B2GP-PLYP-D3(BJ)//ωB97X-D3(BJ) gives gaseous WH2F2 (name: difluorodihydridotungsten) (remark: not checked against measurements; a ground state's spin is unsure) a vertical ionization potential of 8.76 eV, an adiabatic IE of 8.24 eV, an EA_v of 0.70 eV, an adiabatic EA of 0.87 eV and an anion VDE of 1.88 eV.

r²SCAN-D4//ωB97X-D3(BJ) gives gaseous Cu(NHMe) (name: (methylamido)copper) (remark: not checked against measurements) a vertical ionization potential of 7.51 eV, an adiabatic IE of 7.19 eV, an EA_v of 0.83 eV, an adiabatic EA of 0.86 eV and an anion VDE of 0.95 eV.

CCSD(T)//ωB97X-D3(BJ) gives gaseous W(NH3) (name: amminetungsten) (remark: not checked against measurements) a vertical ionization potential of 6.05 eV, an adiabatic IE of 6.06 eV, an adiabatic electron affinity for forming the anion as weakly bound fragments of 0.25 eV and an anion vertical detachment energy (anion consists of loosely bound fragments) of 1.28 eV.

PBE0-D3(BJ)//ωB97X-D3(BJ) predicts that gaseous AsH(OMe) (name: hydrido(methoxo)arsenic) (remark: not checked against measurements) has a vertical ionization potential of 8.20 eV, an adiabatic IE of 8.01 eV, an EA_v of 0.69 eV, an adiabatic EA of 0.96 eV and an anion VDE of 1.14 eV.